First-principles data

1. TiTa5Al2C4 in P-3m1, neutral Al vacancy, 48-atom cell: r²SCAN largest displacement of a host atom 0.087 Å
2. InY2LaO in P4/mmm, neutral B in an interstitial position (B_i), 30 atoms per supercell: r²SCAN largest displacement of a host atom 0.839 Å
3. Fe2BiScO6 in Amm2, neutral vacant O site (Va_O) (next to 1 Fe), 30 atoms per supercell: HSE06 (remark: not the ground state) largest displacement of a host atom 0.521 Å
4. PtCaP in P2_13, neutral O in an interstitial position (O_i), 24 atoms per supercell: r²SCAN largest displacement of a host atom 0.256 Å
5. Rb2ReBr6 in Fm-3m, neutral Re interstitial, 36-atom cell: r²SCAN (remark: not the ground state) largest displacement of a host atom 1.024 Å
6. La2Pd3Ge5 in C2/c, neutral Ge interstitial, 40-atom cell: r²SCAN largest displacement of a host atom 0.522 Å
7. Al2Ga5InN8 in P-42m, neutral native Al interstitial (Al_i), 32 atoms per supercell: r²SCAN largest displacement of a host atom 0.867 Å
8. Ba2ZrFeO6 in I4/mmm, neutral N interstitial, 30-atom cell: r²SCAN largest displacement of a host atom 0.406 Å
9. Au6Cu in P4/mmm, neutral C interstitial, 28-atom cell: r²SCAN largest displacement of a host atom 1.005 Å
10. PdSrGe3 in I4mm, neutral Xe in an interstitial position (Xe_i), 25 atoms per supercell: r²SCAN largest displacement of a host atom 0.739 Å
11. RuRh4 in C2/m, neutral O interstitial, 30-atom cell: r²SCAN largest displacement of a host atom 0.290 Å
12. ZrHfCS in P-6m2, neutral native C interstitial (C_i), 32 atoms per supercell: r²SCAN largest displacement of a host atom 0.631 Å
13. Cd6S5Se in R3, neutral native S interstitial (S_i), 24 atoms per supercell: HSE06 largest displacement of a host atom 0.987 Å
14. ordered PtS0.2Se1.8 in P3m1, neutral native Se interstitial (Se_i), 45 atoms per supercell: r²SCAN+D3(BJ) (remark: doubtful: the cell, or its vacuum, may be too small for this result) largest displacement of a host atom 0.795 Å
15. AlIn5PSb5 in P1, neutral O in an interstitial position (O_i), 36 atoms per supercell: r²SCAN largest displacement of a host atom 0.615 Å
16. CrInBaF6 in P3m1, neutral native In interstitial (In_i), 54 atoms per supercell: r²SCAN largest displacement of a host atom 1.404 Å
17. Sr4Au2N in I4/mmm, neutral Sr vacancy (10-fold site), 35-atom cell: r²SCAN largest displacement of a host atom 0.304 Å
18. Zn5Hg2Se2Te5 in P1, neutral vacant Se site (Va_Se) (next to 1 Hg and 3 Zn), 28 atoms per supercell: r²SCAN largest displacement of a host atom 2.535 Å
19. Ba2Bi2S5 in C2/m, neutral H interstitial, 36-atom cell: r²SCAN largest displacement of a host atom 0.184 Å
20. Ca2BiTaO6 in R-3, neutral O vacancy, 30-atom cell: HSE06 (remark: doubtful: the cells may differ in a second way, such as a distortion that only some of them made, so their differences needn't come from the stated change) largest displacement of a host atom 0.982 Å
21. ordered Ge0.6Si0.4 in Imm2, neutral native Si interstitial (Si_i), 30 atoms per supercell: r²SCAN largest displacement of a host atom 2.298 Å
22. Sn12GeSiO16 in P3m1, neutral Li in an interstitial position (Li_i), 30 atoms per supercell: r²SCAN largest displacement of a host atom 0.231 Å
23. Pd2CuSn in Pmmm, neutral H interstitial, 32-atom cell: r²SCAN largest displacement of a host atom 0.026 Å
24. Ni2YGeP in I4mm, neutral native P interstitial (P_i), 25 atoms per supercell: r²SCAN largest displacement of a host atom 1.010 Å
25. IrMg4Ca in Pmma, neutral Ir-on-Mg antisite (Ir_Mg) (site 1 of 3), 24 atoms per supercell: r²SCAN largest displacement of a host atom 0.201 Å
26. Pt8In2P in P4/mmm, neutral P-on-Pt antisite (site 3 of 3), 33-atom cell: r²SCAN largest displacement of a host atom 0.227 Å
27. Cu2Ca3O5 in Immm, neutral native O interstitial (O_i), 50 atoms per supercell: r²SCAN largest displacement of a host atom 0.239 Å
28. Sc2GeTe in R-3m, neutral O in an interstitial position (O_i), 28 atoms per supercell: r²SCAN largest displacement of a host atom 0.512 Å
29. CuThKS3 in Cmcm, neutral vacant S site (Va_S) (5-fold site), 36 atoms per supercell: r²SCAN largest displacement of a host atom 0.522 Å
30. HgCd4SSe4 in Imm2, neutral native Se interstitial (Se_i), 30 atoms per supercell: r²SCAN largest displacement of a host atom 0.921 Å
31. Ba5Bi2O2 in P4/mmm, neutral H interstitial, 36-atom cell: r²SCAN largest displacement of a host atom 0.236 Å
32. Zr2N in P-3m1, neutral H interstitial, 27-atom cell: r²SCAN largest displacement of a host atom 0.024 Å